## Mg$_{3}$O$_{4}$Zn (P4/mmm), (110) facet, film thickness 8.5 Å
PBE+D3(BJ) results
remark: doubtful: it includes the strain energy of another functional's geometry
surface energy: 1.28 J/m2

## MgO, (110) facet, film thickness 10.5 Å
PBE+D3 results
remark: doubtful: it includes the strain energy of another functional's geometry
surface energy: 2.57 J/m2
observed: MgO (Fm-3m): mean surface energy 1 J/m² (298 K, in vacuum)

## PtTe (P63/mmc), (10-10) surface, 18.3 Å film
r²SCAN results
remark: doubtful: it includes the strain energy of another functional's geometry
surface energy: 0.36 J/m2

## β-Co, (111) facet, film thickness 14.0 Å
PBEsol results
surface energy: 2.46 J/m2
observed: Co (Fm-3m): mean surface energy 1.95 J/m² (solid-vapour, near melting point)

## tetragonal HfO$_{3}$Sr (I4/mcm), (100) facet, film thickness 11.6 Å
PBE results
surface energy: 1.16 J/m2

## Cl$_{6}$Tl$_{2}$W (Fm$\bar{3}$m), (111) facet, film thickness 11.6 Å
r²SCAN+SOC results
remark: doubtful: it includes the strain energy of another functional's geometry
surface energy: 0.08 J/m2

## chalcopyrite N$_{2}$NaP (I$\bar{4}$2d), (110) facet, film thickness 8.8 Å
PET-OMat-S (machine-learned potential) results
surface energy: 1.38 J/m2

## ferroelectric LiTaO3 (R3c), (11-20) surface, 10.3 Å film
RPBE results
remark: doubtful: it includes the strain energy of another functional's geometry
surface energy: 1.00 J/m2

## SrSnP (P4/nmm), (100) surface, 8.6 Å film
r²SCAN results
remark: doubtful: it includes the strain energy of another functional's geometry
surface energy: 0.76 J/m2

## CdO$_{5}$Se$_{2}$ (C2/c), (001) facet, film thickness 7.8 Å
CHGNet 0.3.0+D3(BJ) (machine-learned potential) results
surface energy: 0.31 J/m2

## HgNa (Cmcm), (001) facet, film thickness 10.7 Å
PBE results
surface energy: 0.23 J/m2

## GeN$_{2}$OSi (Cc), (010) facet, film thickness 8.4 Å
LDA results
surface energy: 2.08 J/m2

## Al$_{2}$NiZn (P2$_{1}$/m), (100) facet, film thickness 6.2 Å
MACE-MPA-0 (machine-learned potential) results
surface energy: 1.10 J/m2

## CdHfO$_{3}$ (C2/m), (001) facet, film thickness 21.2 Å
r²SCAN results
remark: doubtful: it includes the strain energy of another functional's geometry
surface energy: 1.02 J/m2

## Ca$_{2}$MnO$_{8}$Ti$_{2}$ (C2/m), (110) facet, film thickness 15.6 Å
r²SCAN results
remark: doubtful: it includes the strain energy of another functional's geometry
surface energy: 1.04 J/m2

## Cd2AsCl (P3m1), (11-20) surface, 4.5 Å film
PBE+D3(BJ) results
remark: doubtful: it includes the strain energy of another functional's geometry
surface energy: 0.29 J/m2

## face-centered cubic Ru, (001) facet, film thickness 9.5 Å
PET-OMat-S (machine-learned potential) results
surface energy: 3.01 J/m2

## GeNiPdSi (Pmm2), (110) facet, film thickness 9.3 Å
PET-OMat-S (machine-learned potential) results
surface energy: 0.69 J/m2

## LiMgPdHg (F-43m), (110) surface, 4.6 Å film
PBE results
surface energy: 0.75 J/m2

## Ag (Fm-3m), (001) surface, 8.3 Å film
SCC-DFTB (tight binding) results
surface energy: 1.19 J/m2
observed: Ag (Fm-3m): mean surface energy 1.14 J/m²

## rock-salt CTa (Fm$\bar{3}$m), (110) facet, film thickness 14.3 Å
LDA results
remark: doubtful: it includes the strain energy of another functional's geometry
surface energy: 3.77 J/m2
observed: CTa (phase not stated): mean surface energy 1.29 J/m² (1373 K)

## Na$_{2}$NbO$_{6}$Ta (R$\bar{3}$), (11$\bar{2}$0) facet, film thickness 8.2 Å
PBEsol results
surface energy: 1.19 J/m2

## OSSn (P2$_{1}$3), (001) facet, film thickness 5.7 Å
MACE-MPA-0+D3(BJ) (machine-learned potential) results
surface energy: 0.69 J/m2

## CaF2-type NiSi$_{2}$, (111) facet, film thickness 9.3 Å
LDA results
remark: doubtful: it includes the strain energy of another functional's geometry
surface energy: 1.28 J/m2

## P$_{2}$W (Cmc2$_{1}$), (010) facet, film thickness 5.6 Å
PET-MAD-S 1.6 (machine-learned potential) results
surface energy: 1.22 J/m2

## Al$_{2}$CuNi (Imm2), (100) facet, film thickness 4.1 Å
PET-OMat-S (machine-learned potential) results
surface energy: 1.56 J/m2

## AlN$_{6}$Sc$_{5}$ (C2/m), (100) facet, film thickness 13.2 Å
r²SCAN results
surface energy: 1.23 J/m2

## β-SbO2 (C2/c), (001) surface, 9.1 Å film
SevenNet-0 (machine-learned potential) results
surface energy: 0.90 J/m2

## Ca$_{2}$IN (R$\bar{3}$m), (11$\bar{2}$0) facet, film thickness 7.5 Å
RPBE results
remark: doubtful: it includes the strain energy of another functional's geometry
surface energy: 0.34 J/m2

## CoHfNiSi$_{2}$ (I$\bar{4}$m2), (100) facet, film thickness 5.6 Å
PBE results
surface energy: 2.33 J/m2

## orthorhombic BaF$_{2}$ (Pnma), (001) facet, film thickness 16.0 Å
PET-OMAD-S (machine-learned potential) results
surface energy: 0.44 J/m2
observed: BaF2 (fluorite, Fm-3m): surface energy 0.28 J/m² (controlled cleavage)

## Cu, (110) facet, film thickness 7.6 Å
rSCAN results
remark: doubtful: it includes the strain energy of another functional's geometry
surface energy: 1.81 J/m2
observed: Cu (Fm-3m): mean surface energy 1.73 J/m² (at high temperature, zero creep)